Formula & Space group & Functional & Result \\
\hline
Ca2LaPaO6 & R3 & r2SCAN & density-of-states mass of conduction electrons 41 m_e; effective DOS Nc (T = 300 K) 6.7e+21 cm⁻³; gap to the next-higher conduction band 0.47 eV; effective hole mass 3.2 m_e; density of states effective mass of holes 9.4 m_e; effective density of states in the valence band at room temperature 7.3e+20 cm⁻³ \\
Li2HgP4O12 & P21/c & r2SCAN & density-of-states mass of conduction electrons 1.0 m_e; effective DOS Nc (T = 300 K) 2.7e+19 cm⁻³; gap to the next-higher conduction band 0.32 eV; effective hole mass 13 m_e; density of states effective mass of holes 14 m_e; effective density of states in the valence band at room temperature 1.3e+21 cm⁻³ \\
Cs2SrCuCl6 & I4/mmm & r²SCAN+rVV10 & density-of-states mass of conduction electrons 12 m_e; effective DOS Nc (T = 300 K) 9.8e+20 cm⁻³; energy of the next same-spin conduction band above the lowest conduction band 4.13 eV; effective hole mass 8.3 m_e; density of states effective mass of holes 10 m_e; effective density of states in the valence band at room temperature 8.1e+20 cm⁻³ \\
FeSn3(PO4)6 & R3 & r²SCAN+U & density-of-states mass of conduction electrons 2.5 m_e; effective DOS Nc (T = 300 K) 1e+20 cm⁻³; energy of the next same-spin conduction band above the lowest conduction band 0.05 eV; E_CBM(opposite spin) − E_CBM 4.64 eV; effective hole mass 28 m_e; density of states effective mass of holes 15 m_e \\
Cs2NaPmCl6 & Fm-3m & r²SCAN+rVV10 & density-of-states mass of conduction electrons 3.8 m_e; effective DOS Nc (T = 300 K) 1.9e+20 cm⁻³; gap to the next-higher conduction band 0.00 eV; effective hole mass 2.5 m_e; density of states effective mass of holes 9.2 m_e; effective density of states in the valence band at room temperature 7e+20 cm⁻³ \\
InTi4Te8 & R3m & r²SCAN+rVV10 & density-of-states mass of conduction electrons 0.81 m_e; effective DOS Nc (T = 300 K) 1.8e+19 cm⁻³; energy of the next same-spin conduction band above the lowest conduction band 0.13 eV; effective hole mass 18 m_e; density of states effective mass of holes 17 m_e; effective density of states in the valence band at room temperature 1.7e+21 cm⁻³ \\
La2Mo3O12 & P-421m & r2SCAN & density-of-states mass of conduction electrons 2.3 m_e; effective DOS Nc (T = 300 K) 8.6e+19 cm⁻³; gap to the next-higher conduction band 0.20 eV; effective hole mass 26 m_e; density of states effective mass of holes 24 m_e; effective density of states in the valence band at room temperature 3e+21 cm⁻³ \\
NpCm2N4 & Pbam & r2SCAN & density-of-states mass of conduction electrons 1.1 m_e; effective DOS Nc (T = 300 K) 2.9e+19 cm⁻³; energy of the next same-spin conduction band above the lowest conduction band 0.00 eV; E_CBM(opposite spin) − E_CBM 0.84 eV; effective hole mass 0.63 m_e; density of states effective mass of holes 0.88 m_e \\